First-principles data

According to HSE06 on r2SCAN geometries, an H atom (of a hydroxyl; nearest O at 0.979 and 2.11 Å; its O has Zn at 2.04 Å (which has 4 O), Zn at 2.08 Å (4 O), Ga at 2.17 Å (3 O)) at interstitial H (charge -1; as a hydroxyl; nearest metals Zn at 2.4 Å, Zn at 2.5 Å, Ga at 2.5 Å, Zn at 2.9 Å and Zn at 3.1 Å) in amorphous InGaZnO4 (cooled at 270 K/ps) (remark: such values missed their lab check, which had only other elements; a learned potential made the glass; metals trap two of the electrons, and in HSE06 such forms are almost never as stable as charge +1) has a C_Q (e²qQ/h) of ²H of 0.256 MHz and a η (EFG) of 0.06.